La3CoAl3Si2 (P-62m, hexagonal), (10-10) face, 18.4 Å thick by r2SCAN meta-GGA -> WF 2.64 eV